Task: estimate the LAK ΔSCF on r²SCAN geometries result for a Zn atom (neighbours O at 1.86, 1.89 and 1.90 Å; nearest metal Ga at 2.96 Å) in amorphous InGaZnO4 with a low mass density of 4.75 g cm⁻³ (non-defective cell, melt-quench realization 2) (remark: not checked against measurements; a learned potential made the glass).
Answer: Zn 2p binding energy relative to the average for zinc in the defect-free film 0.75 eV

Q: What does LAK ΔSCF on r²SCAN geometries give for a Zn atom (neighbours O at 1.96, 1.96, 1.97 and 2.03 Å; nearest metal Zn at 2.87 Å) in a-In–Ga–Zn–O with cation ratio In:Ga:Zn = 1:1:4 (non-defective cell, melt-quench realization 3) (remark: not checked against measurements; a learned potential made the glass)?
A: The Zn 2p binding energy relative to the average for zinc in the defect-free film is -0.03 eV.